Computed values

Formula & Symmetry & Case & Theory & Remark & Surface energy σ [J/m^2] \\
\hline
CaNi2In2 & C2/m & (010) surface, 6.0 Å film & hybrid DFT (HSE06) & doubtful: it includes the strain energy of another functional's geometry & 0.99 \\
Mn2Rh3Ge(11-20) slab & P-3m1 & 6.4-Å-thick slab & MACE-MPA-0 (machine-learned potential) & - & 1.66 \\
MgTiZn2(110) slab & Fm-3m & 8.9-Å-thick slab & DFT-LDA & doubtful: it includes the strain energy of another functional's geometry & 1.50 \\
AgBiSTe & P4/nmm & (100) surface, 11.7 Å film & DFT (PBEsol) & - & 0.28 \\
ZrCrGe(10-10) slab & P-62m & 11.7-Å-thick slab & DFT (r2SCAN) & doubtful: it includes the strain energy of another functional's geometry & 2.26 \\
Ni2CuAl4(11-20) slab & R3m & 5.5-Å-thick slab & DFT (PBEsol) & - & 1.54 \\
LuSn2(001) slab & Cmcm & 8.5-Å-thick slab & hybrid DFT (HSE06) & doubtful: it includes the strain energy of another functional's geometry & 0.92 \\
YCoGa(10-10) slab & P-62m & 6.0-Å-thick slab & DFT (PBEsol) & - & 1.64 \\
PtGeTe(100) slab & Pca21 & 12.5-Å-thick slab & rev-vdW-DF2 & - & 1.07 \\
B1 neptunium monotelluride(110) slab & - & 6.5-Å-thick slab & DFT (PBEsol) & - & 1.07 \\
half-Heusler TiIrAs(110) slab & F-43m & 4.2-Å-thick slab & DFT (r2SCAN) & - & 1.86 \\
HfTi2SiO8(100) slab & Imm2 & 9.6-Å-thick slab & SevenNet-0 (machine-learned potential) & - & 0.64 \\
V4Mo(0001) slab & R-3m & 13.0-Å-thick slab & r²SCAN-L & doubtful: it includes the strain energy of another functional's geometry & 3.09 \\
ScRuNiSi2(100) slab & I-4m2 & 9.6-Å-thick slab & DFT (r2SCAN) & - & 2.25 \\
TiNi4Al5(110) slab & P4/mmm & 6.0-Å-thick slab & HSE12s & doubtful: it includes the strain energy of another functional's geometry & 1.86 \\
ScAu3 & Pmmn & (100) surface, 4.8 Å film & DFT-LDA & doubtful: it includes the strain energy of another functional's geometry & 1.32 \\
Hf2NiC(001) slab & Cmcm & 8.4-Å-thick slab & MACE-MPA-0 (machine-learned potential) & - & 2.22 \\
Ti6Bi2N(0001) slab & P-3m1 & 14.4-Å-thick slab & PET-OMAD-S (machine-learned potential) & - & 1.49 \\
MgAgCu2 & I4/mmm & (100) surface, 9.6 Å film & SCAN+rVV10 & doubtful: it includes the strain energy of another functional's geometry & 1.38 \\
WPt12(001) slab & Im-3 & 11.1-Å-thick slab & GAM & doubtful: it includes the strain energy of another functional's geometry & 1.60 \\
LaRhNiGa2 & P4/nmm & (100) surface, 8.5 Å film & r²SCAN+rVV10 & - & 1.64 \\
V3C2(010) slab & Cmcm & 13.9-Å-thick slab & DFT (r2SCAN) & - & 3.94 \\
Ag9Cu(110) slab & P4/m & 13.5-Å-thick slab & PET-MAD-S 1.6 (machine-learned potential) & - & 1.18 \\
CaGa2Al(001) slab & Pnma & 11.2-Å-thick slab & SevenNet-0 (machine-learned potential) & - & 0.57 \\